Within r2SCAN, hexagonal MoNi<sub>5</sub> (10-10) in P-62m (3.8 Å film) is found to have a DOS near E<sub>F</sub> (about ±0.2 eV) of 1.613 states/eV per atom.
Within HSE06, a (100)-oriented film of CoZnSn (about 10 Å thick (on the ordered crystal's own axes)) (remark: doubtful: a missing or small moment may come from starting with too little spin, or none) is found to have a DOS near E<sub>F</sub> (about ±0.2 eV) of 0.299 states/eV per atom.
Within r2SCAN+D3(BJ), the (001) surface of IrIn2O6 in P42/mnm (19.7 Å film) is found to have a DOS near E<sub>F</sub> (about ±0.2 eV) of 0.226 states/eV per atom, a spin polarization near the Fermi level of 78.19 % and a maximum site-projected spin moment of 1.217 Bohr magnetons.
Within r2SCAN, orthorhombic ScHfAg (001) in Pnma (12.1 Å film) is found to have a DOS near E<sub>F</sub> (about ±0.2 eV) of 1.503 states/eV per atom.
Within HSE06, rhombohedral BaSrMgPd (11-20) in R3m (11.4 Å film) is found to have a DOS near E<sub>F</sub> (about ±0.2 eV) of 0.556 states/eV per atom.
tetragonal V<sub>2</sub>CoPd (110) in P4/mmm (7.4 Å film) was studied in PBEsol, where its DOS near E<sub>F</sub> (about ±0.2 eV) equals 1.134 states/eV per atom.
Within mBEEF, a (110)-oriented film of Sc<sub>2</sub>PtPd (about 9 Å thick, with Li for the outermost Pd) is found to have a DOS near E<sub>F</sub> (about ±0.2 eV) of 0.806 states/eV per atom.
Within GAM, a (10-11)-oriented film of Fe<sub>4</sub>Ni (about 8 Å thick ({733} on the underlying cubic axes), with Mn for the outermost Fe) is found to have a DOS near E<sub>F</sub> (about ±0.2 eV) of 0.885 states/eV per atom, a spin polarization near the Fermi level of -66.36 % and a maximum site-projected spin moment of 3.860 Bohr magnetons.